Relaxed structures from a DFT study of RuCp2 adsorbed on amorphous Si3N4 with 4.3 F and 4.3 NH per nm²

They can include metastable forms and reference structures, such as a clean host or a free molecule. Learned potentials proposed many of the starting structures, and made any amorphous part.

A slab (C10F5H28N41RuSi31), relaxed in r2SCAN+rVV10 with the first 39 atoms held:
116
Lattice="10.7284 0 0 0.5929 10.8538 0 0 0 30" pbc="T T F"
H 2.188 4.547 5
H 5.754 2.33 5.18
H 10.494 4.261 5.169
H 3.997 7.335 5.398
H 6.981 8.052 5.417
H 3.483 2.948 5.589
H 6.258 10.457 5.727
H 5.228 4.859 5.786
Si 1.007 4.577 5.898
H 1.956 8.568 6.009
H 10.335 1.802 6.179
N 3.734 6.919 6.282
Si 5.192 1.868 6.478
N 3.711 2.662 6.536
N 8.811 6.255 6.483
H 2.967 10.382 6.474
N 5.474 0.144 6.553
H 8.732 0.884 6.606
H 11.187 8.916 6.608
N 0.959 6.191 6.706
Si 7.428 7.49 6.714
N 8.138 0.096 6.828
Si 4.791 5.75 6.882
Si 2.231 7.385 6.867
N 10.335 8.554 7.019
N 1.193 3.546 7.276
Si 10.277 6.88 7.401
N 3.258 10.443 7.433
Si 10.619 2.415 7.501
N 6.178 6.616 7.522
Si 6.697 0.455 7.707
N 6.376 2.136 7.84
Si 2.889 3.427 7.774
Si 9.291 9.658 7.783
Si 8.696 4.95 7.914
N 7.897 8.588 7.904
N 9.094 3.269 7.985
N 3.942 4.813 8.137
N 2.371 7.853 8.543
Si 2.268 0.8 8.616
N 0.544 1.14 8.561
Si 3.48 9.264 8.639
Si 7.495 3.033 8.816
N 9.794 5.96 8.792
N 7.269 4.739 8.884
N 3.09 2.269 9
N 4.98 8.645 9.032
Si 6.64 8.917 9.037
Si 6.419 6.199 9.212
N 7.105 10.531 9.348
N 9.643 10.515 9.312
Si 3.922 5.097 9.827
N 3.425 10.568 9.81
Si 10.527 0.253 9.891
Si 1.95 7.074 10.11
N 7.055 7.58 10.07
N 5.006 6.294 10.239
N 2.294 5.341 10.281
N 7.786 2.448 10.42
Si 10.014 5.752 10.461
Si 8.428 10.326 10.517
Si 3.66 2.454 10.63
N 4.643 3.805 10.643
Si 4.686 7.946 10.637
N 0.961 9.674 10.608
N 10.492 4.106 10.823
N 11.094 7.054 10.753
N 3.023 8.001 11.14
N 4.75 1.267 11.22
Si 9.423 2.74 11.233
N 10.479 1.355 11.256
Si 1.426 4.235 11.333
Si 4.374 10.707 11.268
Si 10.636 8.571 11.449
N 8.952 8.858 11.376
Si 6.467 1.747 11.487
N 8.703 6.021 11.535
Si 7.916 7.511 11.511
N 2.207 2.702 11.558
H 4.987 4.093 11.553
N 5.267 9.27 11.627
N 7.383 0.385 11.891
Si 2.124 9.369 11.857
Si 1.271 1.397 12.208
H 8.598 5.389 12.317
N 2.929 10.845 12.315
H 5.467 9.106 12.608
F 6.31 2.776 12.692
F 8.981 3.047 12.732
F 1.401 4.905 12.78
F 7.03 7.559 12.838
H 7.977 10.752 12.773
N 0.858 8.809 12.879
H 3.127 6.822 13.388
F 0.804 1.79 13.668
H 0.971 8.165 13.658
H 10.275 6.363 13.878
C 3.27 6.882 14.457
C 10.426 6.374 14.947
H 3.023 9.075 14.904
H 3.63 4.747 15.021
C 3.534 5.779 15.323
C 3.207 8.069 15.256
H 10.886 4.229 15.376
H 10.114 8.525 15.506
C 10.75 5.235 15.743
C 10.346 7.515 15.807
Ru 1.639 6.687 15.89
C 3.435 7.694 16.616
C 3.637 6.281 16.656
C 10.869 5.67 17.098
C 10.621 7.077 17.139
H 3.833 5.694 17.54
H 3.454 8.363 17.462
H 0.379 5.045 17.945
H 10.635 7.7 18.02

A slab (C10F5H28N41RuSi31), relaxed in r2SCAN+rVV10 with the first 39 atoms held:
116
Lattice="10.7284 0 0 0.5929 10.8538 0 0 0 30" pbc="T T F"
H 2.188 4.547 5
H 5.754 2.33 5.18
H 10.494 4.261 5.169
H 3.997 7.335 5.398
H 6.981 8.052 5.417
H 3.483 2.948 5.589
H 6.258 10.457 5.727
H 5.228 4.859 5.786
Si 1.007 4.577 5.898
H 1.956 8.568 6.009
H 10.335 1.802 6.179
N 3.734 6.919 6.282
Si 5.192 1.868 6.478
N 3.711 2.662 6.536
N 8.811 6.255 6.483
H 2.967 10.382 6.474
N 5.474 0.144 6.553
H 8.732 0.884 6.606
H 11.187 8.916 6.608
N 0.959 6.191 6.706
Si 7.428 7.49 6.714
N 8.138 0.096 6.828
Si 4.791 5.75 6.882
Si 2.231 7.385 6.867
N 10.335 8.554 7.019
N 1.193 3.546 7.276
Si 10.277 6.88 7.401
N 3.258 10.443 7.433
Si 10.619 2.415 7.501
N 6.178 6.616 7.522
Si 6.697 0.455 7.707
N 6.376 2.136 7.84
Si 2.889 3.427 7.774
Si 9.291 9.658 7.783
Si 8.696 4.95 7.914
N 7.897 8.588 7.904
N 9.094 3.269 7.985
N 3.942 4.813 8.137
N 2.371 7.853 8.543
Si 2.268 0.8 8.616
N 0.544 1.14 8.561
Si 3.48 9.263 8.639
Si 7.495 3.033 8.816
N 9.795 5.96 8.792
N 7.269 4.739 8.883
N 3.09 2.269 8.999
N 4.979 8.644 9.032
Si 6.64 8.917 9.037
Si 6.419 6.199 9.212
N 7.105 10.531 9.347
N 9.643 10.515 9.312
Si 3.922 5.097 9.826
N 3.425 10.568 9.81
Si 10.527 0.252 9.891
Si 1.95 7.074 10.11
N 7.054 7.58 10.07
N 5.006 6.293 10.239
N 2.294 5.341 10.28
N 7.786 2.449 10.42
Si 10.014 5.752 10.461
Si 8.428 10.326 10.517
Si 3.661 2.454 10.629
N 4.643 3.805 10.643
Si 4.686 7.945 10.637
N 0.962 9.672 10.606
N 10.493 4.106 10.826
N 11.093 7.054 10.754
N 3.023 7.999 11.143
N 4.751 1.267 11.219
Si 9.423 2.74 11.233
N 10.48 1.354 11.256
Si 1.428 4.235 11.333
Si 4.374 10.707 11.268
Si 10.636 8.572 11.448
N 8.952 8.857 11.376
Si 6.467 1.747 11.487
N 8.699 6.019 11.531
Si 7.915 7.51 11.51
N 2.208 2.702 11.557
H 4.987 4.093 11.552
N 5.267 9.27 11.626
N 7.383 0.385 11.89
Si 2.124 9.369 11.858
Si 1.271 1.397 12.208
H 8.596 5.388 12.315
N 2.929 10.845 12.315
H 5.473 9.108 12.606
F 6.31 2.775 12.692
F 8.981 3.045 12.733
F 1.41 4.906 12.779
F 7.03 7.558 12.837
H 7.98 10.753 12.774
N 0.855 8.813 12.878
H 3.119 6.859 13.473
F 0.804 1.791 13.668
H 0.96 8.176 13.665
H 10.264 6.339 13.79
C 3.208 6.918 14.547
C 10.358 6.347 14.865
H 2.904 9.104 14.988
H 3.579 4.788 15.121
H 10.832 4.207 15.308
C 3.087 8.1 15.347
C 3.451 5.816 15.422
H 9.981 8.489 15.416
C 10.662 5.209 15.671
C 10.215 7.481 15.725
Ru 1.515 6.688 15.902
C 3.255 7.724 16.715
C 3.481 6.314 16.76
C 10.705 5.64 17.033
C 10.431 7.042 17.066
H 3.218 8.389 17.564
H 3.642 5.727 17.651
H 10.911 5.016 17.888
H 10.386 7.66 17.949

A slab (C10F5H28N41RuSi31), relaxed in r2SCAN+rVV10 with the first 39 atoms held:
116
Lattice="10.7284 0 0 0.5929 10.8538 0 0 0 30" pbc="T T F"
H 2.188 4.547 5
H 5.754 2.33 5.18
H 10.494 4.261 5.169
H 3.997 7.335 5.398
H 6.981 8.052 5.417
H 3.483 2.948 5.589
H 6.258 10.457 5.727
H 5.228 4.859 5.786
Si 1.007 4.577 5.898
H 1.956 8.568 6.009
H 10.335 1.802 6.179
N 3.734 6.919 6.282
Si 5.192 1.868 6.478
N 3.711 2.662 6.536
N 8.811 6.255 6.483
H 2.967 10.382 6.474
N 5.474 0.144 6.553
H 8.732 0.884 6.606
H 11.187 8.916 6.608
N 0.959 6.191 6.706
Si 7.428 7.49 6.714
N 8.138 0.096 6.828
Si 4.791 5.75 6.882
Si 2.231 7.385 6.867
N 10.335 8.554 7.019
N 1.193 3.546 7.276
Si 10.277 6.88 7.401
N 3.258 10.443 7.433
Si 10.619 2.415 7.501
N 6.178 6.616 7.522
Si 6.697 0.455 7.707
N 6.376 2.136 7.84
Si 2.889 3.427 7.774
Si 9.291 9.658 7.783
Si 8.696 4.95 7.914
N 7.897 8.588 7.904
N 9.094 3.269 7.985
N 3.942 4.813 8.137
N 2.371 7.853 8.543
Si 2.268 0.8 8.616
N 0.543 1.14 8.561
Si 3.481 9.264 8.639
Si 7.495 3.033 8.816
N 9.794 5.96 8.792
N 7.269 4.739 8.884
N 3.09 2.269 9
N 4.98 8.645 9.033
Si 6.64 8.917 9.038
Si 6.419 6.199 9.212
N 7.105 10.531 9.348
N 9.643 10.514 9.313
Si 3.922 5.097 9.827
N 3.425 10.568 9.81
Si 10.527 0.252 9.892
Si 1.95 7.074 10.109
N 7.055 7.58 10.071
N 5.006 6.294 10.239
N 2.294 5.341 10.281
N 7.786 2.448 10.42
Si 10.014 5.752 10.461
Si 8.428 10.326 10.518
Si 3.661 2.454 10.629
N 4.643 3.805 10.643
Si 4.687 7.946 10.637
N 0.96 9.674 10.61
N 10.492 4.106 10.822
N 11.094 7.054 10.753
N 3.023 8.001 11.14
N 4.75 1.267 11.22
Si 9.423 2.74 11.233
N 10.479 1.355 11.257
Si 1.426 4.234 11.332
Si 4.374 10.707 11.268
N 8.953 8.857 11.378
Si 6.467 1.747 11.487
N 8.703 6.021 11.535
Si 7.916 7.51 11.511
Si 10.636 8.57 11.451
N 2.207 2.702 11.557
H 4.988 4.093 11.553
N 5.267 9.27 11.627
N 7.383 0.385 11.891
Si 2.124 9.368 11.859
Si 1.271 1.397 12.208
H 8.598 5.388 12.317
N 2.929 10.845 12.316
H 5.468 9.106 12.608
F 6.31 2.775 12.692
F 8.981 3.047 12.732
F 1.4 4.904 12.778
F 7.029 7.558 12.838
H 7.98 10.753 12.774
N 0.859 8.807 12.881
H 3.132 6.814 13.373
F 0.803 1.79 13.668
H 0.972 8.162 13.66
H 10.283 6.35 13.889
C 3.283 6.869 14.441
H 3.024 9.057 14.902
H 3.663 4.734 14.99
C 10.446 6.344 14.956
C 3.218 8.051 15.248
H 10.923 4.195 15.345
C 3.562 5.763 15.299
H 10.124 8.483 15.553
C 10.785 5.194 15.729
C 10.366 7.469 15.836
Ru 1.665 6.653 15.886
C 3.672 6.258 16.634
C 3.458 7.67 16.604
C 10.913 5.607 17.091
C 10.656 7.012 17.157
H 3.878 5.668 17.513
H 3.479 8.334 17.454
H 0.434 4.97 17.925
H 10.672 7.619 18.048

A slab (C10F5H28N41RuSi31), relaxed in r2SCAN+rVV10 with the first 39 atoms held:
116
Lattice="10.7284 0 0 0.5929 10.8538 0 0 0 30" pbc="T T F"
H 2.188 4.547 5
H 5.754 2.33 5.18
H 10.494 4.261 5.169
H 3.997 7.335 5.398
H 6.981 8.052 5.417
H 3.483 2.948 5.589
H 6.258 10.457 5.727
H 5.228 4.859 5.786
Si 1.007 4.577 5.898
H 1.956 8.568 6.009
H 10.335 1.802 6.179
N 3.734 6.919 6.282
Si 5.192 1.868 6.478
N 3.711 2.662 6.536
N 8.811 6.255 6.483
H 2.967 10.382 6.474
N 5.474 0.144 6.553
H 8.732 0.884 6.606
H 11.187 8.916 6.608
N 0.959 6.191 6.706
Si 7.428 7.49 6.714
N 8.138 0.096 6.828
Si 4.791 5.75 6.882
Si 2.231 7.385 6.867
N 10.335 8.554 7.019
N 1.193 3.546 7.276
Si 10.277 6.88 7.401
N 3.258 10.443 7.433
Si 10.619 2.415 7.501
N 6.178 6.616 7.522
Si 6.697 0.455 7.707
N 6.376 2.136 7.84
Si 2.889 3.427 7.774
Si 9.291 9.658 7.783
Si 8.696 4.95 7.914
N 7.897 8.588 7.904
N 9.094 3.269 7.985
N 3.942 4.813 8.137
N 2.371 7.853 8.543
Si 2.268 0.8 8.616
N 0.544 1.14 8.561
Si 3.48 9.264 8.639
Si 7.495 3.033 8.816
N 9.795 5.96 8.792
N 7.269 4.739 8.883
N 3.089 2.269 9
N 4.979 8.644 9.032
Si 6.64 8.917 9.037
Si 6.419 6.199 9.212
N 7.104 10.531 9.347
N 9.643 10.515 9.312
Si 3.922 5.098 9.827
N 3.425 10.568 9.81
Si 10.527 0.253 9.89
Si 1.95 7.074 10.11
N 7.054 7.58 10.07
N 5.006 6.294 10.239
N 2.294 5.341 10.281
N 7.786 2.449 10.42
Si 10.014 5.752 10.461
Si 8.427 10.327 10.517
Si 3.66 2.454 10.63
N 4.643 3.805 10.643
Si 4.686 7.946 10.637
N 0.962 9.673 10.605
N 10.492 4.107 10.825
N 11.093 7.054 10.754
N 3.023 8 11.143
N 4.75 1.268 11.22
Si 9.423 2.74 11.233
N 10.48 1.355 11.256
Si 1.426 4.236 11.334
Si 4.374 10.707 11.268
Si 10.636 8.572 11.448
N 8.951 8.858 11.376
Si 6.466 1.748 11.487
N 8.7 6.02 11.532
Si 7.915 7.511 11.51
N 2.207 2.703 11.559
H 4.987 4.093 11.552
N 5.267 9.27 11.627
N 7.383 0.385 11.89
Si 2.123 9.369 11.857
Si 1.27 1.397 12.208
H 8.597 5.389 12.316
N 2.929 10.845 12.315
H 5.471 9.108 12.607
F 6.31 2.776 12.692
F 8.981 3.045 12.733
F 1.403 4.908 12.78
F 7.03 7.559 12.838
H 7.978 10.752 12.774
N 0.855 8.814 12.878
H 3.115 6.85 13.46
F 0.802 1.788 13.668
H 0.959 8.179 13.666
H 10.251 6.379 13.829
C 3.217 6.924 14.533
C 10.366 6.378 14.902
H 2.913 9.116 14.947
H 3.601 4.803 15.133
H 10.847 4.234 15.318
C 3.103 8.118 15.317
C 3.473 5.836 15.421
H 10.001 8.516 15.478
C 10.683 5.233 15.693
C 10.239 7.505 15.774
Ru 1.541 6.71 15.91
C 3.289 7.762 16.688
C 3.519 6.354 16.751
C 10.751 5.652 17.057
C 10.479 7.054 17.108
H 3.265 8.44 17.526
H 3.695 5.782 17.649
H 10.973 5.021 17.903
H 10.453 7.665 17.997

A slab (C10F5H28N41RuSi31), relaxed in r2SCAN+rVV10 with the first 39 atoms held:
116
Lattice="10.7284 0 0 0.5929 10.8538 0 0 0 30" pbc="T T F"
H 2.188 4.547 5
H 5.754 2.33 5.18
H 10.494 4.261 5.169
H 3.997 7.335 5.398
H 6.981 8.052 5.417
H 3.483 2.948 5.589
H 6.258 10.457 5.727
H 5.228 4.859 5.786
Si 1.007 4.577 5.898
H 1.956 8.568 6.009
H 10.335 1.802 6.179
N 3.734 6.919 6.282
Si 5.192 1.868 6.478
N 3.711 2.662 6.536
N 8.811 6.255 6.483
H 2.967 10.382 6.474
N 5.474 0.144 6.553
H 8.732 0.884 6.606
H 11.187 8.916 6.608
N 0.959 6.191 6.706
Si 7.428 7.49 6.714
N 8.138 0.096 6.828
Si 4.791 5.75 6.882
Si 2.231 7.385 6.867
N 10.335 8.554 7.019
N 1.193 3.546 7.276
Si 10.277 6.88 7.401
N 3.258 10.443 7.433
Si 10.619 2.415 7.501
N 6.178 6.616 7.522
Si 6.697 0.455 7.707
N 6.376 2.136 7.84
Si 2.889 3.427 7.774
Si 9.291 9.658 7.783
Si 8.696 4.95 7.914
N 7.897 8.588 7.904
N 9.094 3.269 7.985
N 3.942 4.813 8.137
N 2.371 7.853 8.543
Si 2.268 0.8 8.616
N 0.543 1.14 8.561
Si 3.48 9.264 8.639
Si 7.495 3.033 8.816
N 9.795 5.96 8.792
N 7.269 4.739 8.883
N 3.089 2.269 9
N 4.979 8.644 9.032
Si 6.639 8.917 9.037
Si 6.419 6.199 9.212
N 7.104 10.531 9.347
N 9.643 10.514 9.313
Si 3.922 5.098 9.826
N 3.425 10.568 9.81
Si 10.527 0.252 9.891
Si 1.95 7.074 10.111
N 7.053 7.58 10.069
N 5.006 6.293 10.239
N 2.293 5.341 10.279
N 7.786 2.449 10.42
Si 10.014 5.751 10.461
Si 8.427 10.326 10.517
Si 3.66 2.454 10.629
N 4.643 3.805 10.643
Si 4.686 7.945 10.637
N 0.962 9.672 10.606
N 10.492 4.106 10.826
N 11.092 7.053 10.756
N 3.023 7.999 11.145
N 4.75 1.267 11.22
Si 9.423 2.74 11.233
N 10.48 1.354 11.256
Si 1.427 4.235 11.333
Si 4.374 10.707 11.268
Si 10.635 8.573 11.448
N 8.951 8.857 11.376
Si 6.466 1.747 11.487
N 8.695 6.017 11.527
Si 7.914 7.51 11.509
N 2.207 2.702 11.557
H 4.987 4.093 11.552
N 5.267 9.27 11.626
N 7.382 0.384 11.89
Si 2.123 9.369 11.86
Si 1.271 1.397 12.208
H 8.596 5.389 12.314
N 2.929 10.845 12.316
H 5.477 9.11 12.605
F 6.31 2.775 12.692
F 8.981 3.045 12.733
F 1.408 4.907 12.779
F 7.03 7.558 12.837
H 7.98 10.753 12.774
N 0.853 8.815 12.88
H 3.075 6.883 13.514
F 0.803 1.791 13.668
H 10.214 6.392 13.735
H 0.951 8.18 13.668
C 3.139 6.908 14.592
C 10.28 6.364 14.812
H 3.475 4.757 15.105
H 2.845 9.081 15.094
H 10.722 4.205 15.194
C 3.352 5.776 15.436
C 3.011 8.065 15.426
H 9.911 8.49 15.424
C 10.553 5.196 15.586
C 10.128 7.471 15.705
Ru 1.414 6.652 15.902
C 3.357 6.231 16.79
C 3.146 7.644 16.785
C 10.569 5.582 16.962
C 10.308 6.985 17.035
H 3.495 5.616 17.665
H 3.1 8.283 17.653
H 10.749 4.928 17.8
H 10.251 7.574 17.937

A slab (C10F5H28N41RuSi31), relaxed in r2SCAN+rVV10 with the first 39 atoms held:
116
Lattice="10.7284 0 0 0.5929 10.8538 0 0 0 30" pbc="T T F"
H 2.188 4.547 5
H 5.754 2.33 5.18
H 10.494 4.261 5.169
H 3.997 7.335 5.398
H 6.981 8.052 5.417
H 3.483 2.948 5.589
H 6.258 10.457 5.727
H 5.228 4.859 5.786
Si 1.007 4.577 5.898
H 1.956 8.568 6.009
H 10.335 1.802 6.179
N 3.734 6.919 6.282
Si 5.192 1.868 6.478
N 3.711 2.662 6.536
N 8.811 6.255 6.483
H 2.967 10.382 6.474
N 5.474 0.144 6.553
H 8.732 0.884 6.606
H 11.187 8.916 6.608
N 0.959 6.191 6.706
Si 7.428 7.49 6.714
N 8.138 0.096 6.828
Si 4.791 5.75 6.882
Si 2.231 7.385 6.867
N 10.335 8.554 7.019
N 1.193 3.546 7.276
Si 10.277 6.88 7.401
N 3.258 10.443 7.433
Si 10.619 2.415 7.501
N 6.178 6.616 7.522
Si 6.697 0.455 7.707
N 6.376 2.136 7.84
Si 2.889 3.427 7.774
Si 9.291 9.658 7.783
Si 8.696 4.95 7.914
N 7.897 8.588 7.904
N 9.094 3.269 7.985
N 3.942 4.813 8.137
N 2.371 7.853 8.543
Si 2.268 0.8 8.616
N 0.543 1.14 8.561
Si 3.48 9.264 8.639
Si 7.495 3.033 8.816
N 9.795 5.96 8.792
N 7.269 4.739 8.883
N 3.089 2.269 9
N 4.979 8.644 9.032
Si 6.64 8.917 9.037
Si 6.419 6.199 9.212
N 7.105 10.531 9.347
N 9.643 10.514 9.313
Si 3.922 5.098 9.827
N 3.425 10.568 9.81
Si 10.527 0.252 9.891
Si 1.95 7.074 10.111
N 7.054 7.58 10.07
N 5.006 6.294 10.239
N 2.294 5.341 10.28
N 7.786 2.449 10.42
Si 10.014 5.752 10.461
Si 8.427 10.326 10.517
Si 3.66 2.454 10.63
N 4.643 3.805 10.643
Si 4.686 7.946 10.637
N 0.962 9.673 10.608
N 10.492 4.106 10.825
N 11.093 7.054 10.755
N 3.023 7.999 11.144
N 4.75 1.267 11.22
Si 9.423 2.74 11.233
N 10.48 1.355 11.256
Si 1.427 4.235 11.333
Si 4.374 10.707 11.268
Si 10.636 8.572 11.449
N 8.951 8.857 11.377
Si 6.466 1.747 11.487
N 8.698 6.019 11.53
Si 7.915 7.51 11.51
N 2.207 2.703 11.558
H 4.987 4.093 11.553
N 5.267 9.27 11.626
N 7.383 0.385 11.89
Si 2.123 9.369 11.859
Si 1.271 1.397 12.208
H 8.596 5.388 12.315
N 2.929 10.845 12.316
H 5.475 9.109 12.605
F 6.31 2.776 12.692
F 8.981 3.045 12.733
F 1.404 4.907 12.779
F 7.03 7.558 12.837
H 7.981 10.754 12.774
N 0.855 8.813 12.88
H 3.084 6.867 13.468
F 0.803 1.79 13.668
H 0.957 8.176 13.667
H 10.224 6.388 13.792
C 3.179 6.893 14.543
C 10.323 6.371 14.867
H 2.918 9.07 15.048
H 3.512 4.74 15.052
H 10.76 4.213 15.26
C 3.407 5.762 15.384
C 3.085 8.054 15.377
H 9.987 8.507 15.466
C 10.61 5.21 15.646
C 10.205 7.489 15.752
Ru 1.491 6.655 15.901
C 3.455 6.22 16.736
C 3.256 7.635 16.733
C 10.668 5.61 17.016
C 10.42 7.016 17.082
H 3.613 5.605 17.607
H 3.242 8.276 17.6
H 10.869 4.963 17.855
H 10.395 7.615 17.979
